Calculated properties

Si(001)-(2×1), bare except at the reaction site, reaction SiHCl* → SiCl* + H* (decomposition of an adsorbed fragment; the group's H moves to a surface Si atom that is bonded to its site) bridging neighbouring atoms of two dimers in one row (Si and Si), in-plane supercell area 2.36 nm² / r2SCAN+rVV10 (remark: not checked against measurements) / reaction energy for forming the product at the most favourable site found: -0.41 eV
free-standing (110) slab of cubic (Fm-3m) ZrO₂ with 8 cation layers, 2 H₂O adsorbed on each surface per 36 Å² cell / r2SCAN+rVV10 (remark: not checked against measurements; the film left that phase as it relaxed, and what it became depends on the search; sensitive to the arrangement of H) / magnitude of the vacuum-level step across the film: 0.02 eV
vacancy left by removing one Ti atom from the Si/Ti-terminated (010) surface of FeB-type TiSi, bulk-terminated surface / RPBE (remark: not checked against measurements; uses lower magnetic states in which it wasn't relaxed; this ideal face wouldn't be stable in equilibrium) / E_f^eff at 300 °C (relative to stoichiometric bulk): 0.42 eV
amorphous multicomponent oxide with In, Ga and Zn cations in a mole ratio of 2:1:1, no defects introduced / r2SCAN with semicore states (remark: such values missed their lab check; a learned potential made the glass) / ensemble average of the mean ¹⁷O C_Q magnitude over 7 quenched structures: 3.55 MHz / site-averaged absolute NQCC (C_Q) of O-17, minimum among 7 quenched structures: 3.32 MHz / largest site-averaged ¹⁷O C_Q magnitude among 7 quenched models: 3.79 MHz / scatter (1σ) of the mean size of the quadrupole coupling C_Q of ¹⁷O (over 7 quenched samples): 0.18 MHz / mean size of the quadrupole coupling C_Q of ⁶⁷Zn (mean over 7 quenched samples): 23.4 MHz / mean size of the quadrupole coupling C_Q of ⁶⁷Zn (lowest of 7 quenched samples): 20.6 MHz
gaseous PFCl2, name: dichlorofluorophosphine / ωB97M-V//ωB97X-D3(BJ) / P-centred 3p character of the orbital holding the additional electron in the structurally relaxed anion: 73 % / Cl-centred 3p character of the orbital holding the additional electron in the structurally relaxed anion: 18 % / F-centred 2p character of the orbital holding the additional electron in the structurally relaxed anion: 6 % / root-mean-square radius of the excess electron's orbital at the optimized anion geometry: 1.7 angstrom
gaseous OiPr, name: isopropoxyl radical / B2GP-PLYP-D3(BJ)//ωB97X-D3(BJ) (remark: not checked against measurements) / vertical ionisation energy (VIE): 10.08 eV / adiabatic ionisation potential (AIP) for forming the rearranged cation: 5.59 eV / vertical electron affinity EA_v: 1.55 eV / vertical detachment energy of the anion: 1.92 eV
second transition state for cleavage of the Si–O bond in the SiO₂ cluster model Si(OH)₃-OSiF₃ by HF₂⁻ in water, 3 further explicit waters, etchant at 1 mol/L, associative path; at this point: Si-O breaks and H transfer / ωB97M-V/SMD//B3LYP-D4 / bond order (Wiberg) of the Si–O linkage to the departing fragment: 0.18 / IAO net charge q(Si) of the central atom: 1.96 e / leaving O atom charge (IAO): -1.06 e
amorphous multicomponent oxide with In, Ga and Zn cations in a mole ratio of 1:4:1, Ga atom (bonded to 4 O; 3.62 Å from the defect) at an O vacancy (charge +2; the missing O was bonded to 1 In and 2 Ga; nearest metals In at 2.2 Å, Ga at 2.7 Å, Ga at 2.8 Å, In at 3.3 Å and Ga at 3.5 Å) / DFT-r2SCAN (remark: such values missed their lab check; a learned potential made the glass) / nuclear quadrupole coupling constant C_Q of ⁷¹Ga: 14.3 MHz / EFG asymmetry parameter η: 0.80
low-density amorphous structure of InGaZnO₄ at 4.75 grams per cubic centimetre, O atom (bonded to 1 In and 2 Ga; 3.48 Å from the defect) at interstitial H (charge -1; as a hydroxyl; nearest metals Ga at 2.4 Å, In at 2.5 Å, In at 2.6 Å, In at 2.8 Å and Ga at 3.0 Å) / HSE06 on r2SCAN geometries (remark: such values missed their lab check; a learned potential made the glass; it may ionize in a larger cell; metals trap two of the electrons, and in HSE06 such forms are almost never as stable as charge +1) / oxygen-17 quadrupolar coupling C_Q: 4.60 MHz
oxygen vacancy in amorphous mixed In–Zn oxide, metal ratio In:Zn = 1:5, 150-atom model no. 1, E_F = E_CBM, chemical potential from ½O₂ / DD-PBE0 (remark: a learned potential made the glass; not checked against measurements) / defect formation energy at the lowest-energy site, q = 0: 2.18 eV
formation of the ZrF₃⁺/F⁻ ion pair in electron collisions with free ZrF₄ molecules / r2SCAN-D4//ωB97X-D3(BJ) (remark: not checked against measurements) / thermodynamic energy threshold E_thr at 0 K: 11.28 eV
amorphous Ga-Zn mixed oxide with a molar Ga-to-Zn ratio of 1:2, Ga atom (neighbours O at 1.87, 1.93, 1.97, 2.00 and 2.02 Å; nearest metal Ga at 2.80 Å; 5.02 Å from the defect) at an O vacancy (charge +1; the missing O was bonded to 4 Zn; nearest metals Zn at 1.7 Å, Zn at 1.7 Å, Zn at 2.2 Å, Zn at 3.2 Å and Zn at 3.3 Å) / LAK on r2SCAN geometries (remark: a learned potential made the glass; the structure isn't a minimum in HSE06; this form is never the stable one in HSE06) / N_s↑ − N_s↓ in the atom's PAW sphere: 0.002 electrons / p component of the local spin magnetization in the PAW sphere: 0.002 electrons / d spin density integrated over the atom's PAW sphere: 0.001 electrons
hydroxylated monoclinic HfO2(-111), with 2.3 terminal OH and 2.3 bridging OH per nm², surface O atom (bonded to 2 H and Hf; donating an H bond to O; 0.4 Å above the adsorbate-free surface's top heavy atom) beside reacted EtCOOH (split into C3H5O2 (on Hf) and H (on O)), coverage 0.76 per nm² / HSE06 ΔSCF on r2SCAN+rVV10 geometries (remark: its lab check passed, but had no case like this; other products may be lower) / O 1s XPS peak position on a binding-energy scale zeroed at the adsorbate-free surface's vacuum level and calibrated with one measured line: 538.49 eV / XPS chemical shift of O 1s from the substrate component: 3.29 eV
single Ir adatom on 1.5% biaxially tensile-strained W(110) / DFT-PBEsol (remark: the same calculation in r2SCAN+rVV10 missed its lab check on metal adatoms) / adatom adsorption energy, E_ads = E(slab+atom) − E(slab) − E(atom): -8.572 eV
the gas-phase dissociative electron attachment e⁻ + TeH(NMe2) → Te(NMe2)⁻ + H / r2SCAN-D4//ωB97X-D3(BJ) (remark: not checked against measurements) / thermodynamic energy threshold E_thr at 0 K: 0.89 eV
(2×2)-O_hcp/Ru(0001) at θ_O = 0.25, surface Ru atom (bonded to H and 9 Ru; 1.2 Å below the adsorbate-free surface's top heavy atom) beside intact adsorbed HexSH, at a coverage of 0.99/nm² / RPBE ΔSCF on r2SCAN+rVV10 geometries (remark: its lab check passed, but had no case like this) / ruthenium 3d5/2 electron binding energy below the Fermi level after calibration against a single experimental peak: 279.57 eV / XPS chemical shift of Ru 3d5/2 from the substrate component: -0.43 eV
Co(0001) with adsorbed BH₂OC(CH₃)(CHC(CH₃)(O)) / detailed balance with unit sticking on optB88-vdW//rev-vdW-DF2 (remark: the same calculation in rev-vdW-DF2 missed its lab check on binding energies) / log10(k_des/s⁻¹) at 200 °C: 2.9 / log10(k_des/s⁻¹) at 300 °C: 5.8 / log10(k_des/s⁻¹) at 400 °C: 7.7
gas-phase dissociative electron attachment e⁻ + imidazole → C3H3N2 (SMILES C1=CN=C[N]1) + H⁻ / r2SCAN-D4//ωB97X-D3(BJ) (remark: not checked against measurements) / thermodynamic energy threshold E_thr at 0 K: 3.29 eV
isolated neutral Xe–W atom pair, lowest-energy state found, separate α and β spatial orbitals / scalar-relativistic r2SCAN / ⟨S²⟩ at 0.4 Å: 0.00 / ⟨S²⟩ at 0.45 Å: 0.51 / ⟨S²⟩ at 0.5 Å: 2.00 / ⟨S²⟩ at 0.6 Å: 1.00 / ⟨S²⟩ at 0.7 Å: 2.01 / ⟨S²⟩ at 0.8 Å: 2.01
one Cr atom on free-standing monolayer 1T-SnS2 with two S vacancies, one in each face and as close as they can be, where it lands, in a periodic sheet of 46 atoms / HSE06+rVV10 on r2SCAN+rVV10 geometries (remark: the spin state depends on the k-mesh) / HOMO energy referenced to vacuum at the atom-bearing face: -5.96 eV / E_LUMO vs. vacuum level on the side with the atom: -5.09 eV
Ta(HBr)N adsorbed on N-terminated ε-TaN(10-11) / rev-vdW-DF2 (remark: this method missed its lab check) / formation energy relative to Ta(s), HBr(g), NH₃(g) and H₂(g): -1.03 eV
the intermediate in the aqueous cleavage of the Ti-N bond of Ti(OH)3-NHTi(OH)3 (a cluster model of the oxidised surface of a nitride of Ti) by H3PO4, 3 further explicit waters, etchant at 1 mol/L, a path on which the metal first binds the new group; at this point: with the bond whole and a new group other than water on the metal / ωB97M-V/SMD//B3LYP-D4 / bond order (Wiberg) of the Ti–N linkage to the departing fragment: 0.47 / IAO net charge q(Ti) of the central atom: 1.42 e / leaving N atom charge (IAO): -0.92 e
bare Mo(110) surface, surface Mo atom (bonded to 10 Mo, and to O of the adsorbate; 0.1 Å above the adsorbate-free surface's top heavy atom) beside intact adsorbed BuOH, at a coverage of 0.89/nm² / RPBE ΔSCF on r2SCAN+rVV10 geometries (remark: its lab check passed, but had no case like this) / molybdenum 3d5/2 electron binding energy below the Fermi level after calibration against a single experimental peak: 227.88 eV / XPS chemical shift of Mo 3d5/2 from the substrate component: -0.02 eV
the reaction Ti(C2H5)CpCl2* → Ti(C2H4)CpCl2* + H* on Al-terminated Al3Ti(110) / harmonic transition-state theory on rev-vdW-DF2 (remark: this method missed its lab check on barriers; the barrier may be too low, as DFT didn't follow the whole path; the barrier may be far too high, as the path may not begin at the reactant's lowest pose) / log10 k_b (s⁻¹ per site, unit coverages) at 300 °C: 8.8